With HISS, we obtain for an O vacancy with 2 N in place of 2 O beside it near the interface of amorphous La2O3 on amorphous SiO2 (1.8 Å into the a-La2O3 from interface 1) (remark: one site in one model; shallow levels aren't counted; involves a charge at which two N have bonded as N2 or its anion; the defect moves or rebonds away from this site; includes a wider rearrangement of the stack) a stable charge state at the a-La2O3 VBM of 6 e and a q(E_F = E_CBM), a-La2O3 of -2 e.
With HISS, we obtain for V_O defect in the interface region of a-La2O3 on a-HfO2 (at a depth of 5.8 Å in amorphous La2O3 from interface 2, 4-fold coordinated by La) (remark: one site in one model; shallow levels aren't counted; includes a wider rearrangement of the stack; a lower structure may be missing) a stable charge state at the a-La2O3 VBM of 2 e and a q(E_F = E_CBM), a-La2O3 of 0.00 e.